DFT results

When tricarbonyl(trimethylenemethane)ruthenium adsorbed on a full inhibitor layer of aniline (bound by aniline → C6H6N* + H*; 1.7 per nm²), less one molecule per cell, on bare a-HfO₂ (simulation cell cross-section 1.19 nm²) is calculated with transition-state theory on HSE06-D3(BJ)//r2SCAN+rVV10 (remark: not checked against measurements; one patch of a glass that a learned potential made; the reference layer relaxed to a lower form; with estimated vibrations), the Arrhenius activation energy of molecular desorption at 250 °C is 1.08 eV, the log10(k_des/s⁻¹) for molecular desorption at 150 °C is 4.9, the log10(k_des/s⁻¹) for molecular desorption at 250 °C is 7.4 and the log10(k_des/s⁻¹) for molecular desorption at 350 °C is 9.1.
We ran transition-state theory on r2SCAN+rVV10 on (cyclopentadienyl)tris(dimethylamido)hafnium adsorbed on a full inhibitor layer of octylphosphonic acid (bound by OctPO3H2 + OH* → PC8H18O3* + H2O; 4.1 per nm²), less one molecule per cell, on amorphous SiO2 with 4.1 OH per nm² (1.45 nm² cell) (remark: not checked against measurements; one patch of a glass that a learned potential made; the reference layer relaxed to a lower form; the slab has a lower form; with estimated vibrations) and found that its Arrhenius activation energy of molecular desorption at 250 °C is 0.75 eV, its log10 of the prefactor of molecular desorption in s⁻¹ at 250 °C is 19.1, its log10(k_des/s⁻¹) for molecular desorption at 150 °C is 10.1, its log10(k_des/s⁻¹) for molecular desorption at 250 °C is 11.9 and its log10(k_des/s⁻¹) for molecular desorption at 350 °C is 13.0.